Calculations on monoclinic AgWSr$_2$O$_6$ (C2/m) with r²SCAN yield a V/N of 13.9 Å³ per atom.